Computed values

Crystal, System, Method, Remark, Quadrupole coupling C_Q of ⁶⁷Zn [MHz], Field-gradient asymmetry η
amorphous phase of InGaZnO4 (3 K/ps quench), "Zn atom (bonded to 4 O at 1.90 to 2.17 Å), quenched structure 5, no defects", r²SCAN, such values missed their lab check; a learned potential made the glass, 27.1, 0.52